Simulation summary

| Compound | Space group | System | Theory | Energy relative to the Pm-3m structure [meV/atom] |
|---|---|---|---|---|
| cubic PbTiO3 | Pm-3m | started as Pmmm | MACE-MPA-0 (machine-learned potential) | 0.00 |